DFT results

| formula | symmetry | system | experiment | functional | calculated band gap [eV] |
|---|---|---|---|---|---|
| trigonal BaSi2 | - | at 1 GPa | BaSi2 (Pnma) at ambient pressure: band gap = 1.3 eV | r2SCAN+D3(BJ) | 0.00 |
| CuSnAsTe | R3m | - | - | r2SCAN | 0.00 |
| RuPt2 | P-3m1 | - | - | HSE06 | 0.00 |
| CsRbCaCl4 | I4mm | -1.2% biaxial strain in the (001) plane | - | r2SCANh+SOC | 6.40 |
| InAl2N3 | Cmc21 | - | - | GW (G0W0 from r2SCAN) | 3.72 |
| Ga3Al3P2As4 | P3m1 | - | - | PBEsol | 0.96 |
| Zn3SeTe2 | I-4m2 | - | - | HSE06@PBE | 1.98 |
| LaPtIn3 | I4mm | - | - | HISS | 0.00 |